Calculated properties

According to PBE0-D3(BJ)/SMD//B3LYP-D4 with 12 explicit outer waters, the aqueous half-reaction [WOF4(OH)]⁻ + e⁻ ⇌ [WOF4(OH)]²⁻ (remark: the method's mean absolute error on like measurements is 0.19 V) has a standard reduction potential vs SHE of -0.29 V.

At the r²SCAN-D4/SMD//B3LYP-D4 with 12 explicit outer waters level, the aqueous redox couple [Sn(C₆H₅O₇)(OH)₃]²⁻/[Sn(C₆H₄O₇)(H₂O)]²⁻, written as [Sn(C₆H₅O₇)(OH)₃]²⁻ + 2 H⁺ + 2 e⁻ ⇌ [Sn(C₆H₄O₇)(H₂O)]²⁻ + 2 H₂O (ligand, in any protonation state: citrate) (remark: the method's mean absolute error on like measurements is 0.30 V) shows a standard reduction potential vs SHE of 0.04 V.

According to PBE0-D3(BJ)/SMD//B3LYP-D4 with no outer waters and a literature proton hydration energy, the aqueous half-reaction [Fe(C10H12N2O8)(H2O)]⁻ + e⁻ ⇌ [Fe(C10H12N2O8)]²⁻ + H2O (ligand, in any protonation state: ethylenediaminetetraacetate) (remark: the same calculation in ωB97M-V/SMD missed its lab check; the method's mean absolute error on like measurements is 0.38 V) has a standard reduction potential vs SHE of 0.03 V.

At the PBE0-D3(BJ)/SMD//B3LYP-D4 with no outer waters and a literature proton hydration energy level, the aqueous half-reaction [Ni(H2O2)(O2)(H2O)4]⁺ + e⁻ ⇌ [Ni(HO2)2(H2O)4] (ligand, in any protonation state: peroxide) (remark: the same calculation in ωB97M-V/SMD missed its lab check; the method's mean absolute error on like measurements is 0.38 V; a ligand is largely a radical, so the oxidation state is only formal) shows a standard reduction potential vs SHE of 0.07 V.

At the PBE0-D3(BJ)/SMD//B3LYP-D4 with no outer waters level, the aqueous half-reaction [WO3F(OH)]²⁻ + H2O + H⁺ + e⁻ ⇌ [WOF(OH)4]²⁻ (remark: the same calculation in ωB97M-V/SMD missed its lab check; the method's mean absolute error on like measurements is 0.38 V) shows a standard reduction potential vs SHE of -0.81 V.

At the r²SCAN-D4/SMD//B3LYP-D4 with 12 explicit outer waters level, the aqueous half-reaction [VOF(OH)2] + 2 H2O + H⁺ + e⁻ ⇌ [VOF(OH)(H2O)3] (remark: the method's mean absolute error on like measurements is 0.30 V; a species often fell apart among outer waters; a structure keeps a stray imaginary mode) shows a standard reduction potential vs SHE of 0.26 V.

According to r²SCAN-D4/SMD//B3LYP-D4 with no outer waters and a literature proton hydration energy, the aqueous half-reaction [TiF2(OH)2(H2O)2] + e⁻ ⇌ [TiF2(OH)2(H2O)2]⁻ (remark: the same calculation in ωB97M-V/SMD missed its lab check; the method's mean absolute error on like measurements is 0.26 V) has a standard reduction potential vs SHE of -1.52 V.

At the ωB97M-V/SMD//B3LYP-D4 with no outer waters level, the aqueous half-reaction [GeCl(OH)3] + 2 H⁺ + 2 e⁻ ⇌ [GeCl(OH)(H2O)2] (remark: this method missed its lab check; the method's mean absolute error on like measurements is 0.49 V) shows a standard reduction potential vs SHE of -0.24 V.